According to WC, In substituting for Ge in thortveitite-type Sc2Ge2O7 (C2/m) (1 in 6) (remark: doubtful: it includes the strain energy of another functional's geometry) has a ΔE_sub of 3.31 eV. According to hybrid DFT (HSE06), aluminum-site chromium in rhombohedral AlBiO₃ (substituted fraction x = 1/8) has a ΔE_sub of 2.00 eV. At the PET-OMat-S (machine-learned potential) level, zinc-site lithium in rhombohedral ZnSc₄MgO₈ (R3m, No. 160) (substituted fraction x = 1/4) shows a ΔE_sub of 0.06 eV. At the PBEsol+D3(BJ) level, P substituting for S in HgCdSTe (R3m) (1 in 7) (remark: doubtful: it includes the strain energy of another functional's geometry) shows a ΔE_sub of 1.47 eV. According to BEEF-vdW, tantalum-site titanium (site 3 of 3) in monoclinic Mo₃Ta₅ (C2/m, No. 12) (substituted fraction x = 1/15) (remark: doubtful: it includes the strain energy of another functional's geometry) has a ΔE_sub of 0.18 eV. At the rVV10 level, Fe substituting for Hg in HgO (P3221) (1 in 12) shows a ΔE_sub of -1.15 eV. At the hybrid DFT (HSE06) level, silver-site nickel in rhombohedral silver indium selenide (R-3m, No. 166) (substituted fraction x = 1/7) (remark: doubtful: it includes the strain energy of another functional's geometry) shows a ΔE_sub of -0.46 eV. According to SevenNet-l3i5 (machine-learned potential), gallium-site aluminum in tetragonal GaCd₂AgTe₄ (I-42m, No. 121) (substituted fraction x = 1/4) has a ΔE_sub of -0.32 eV.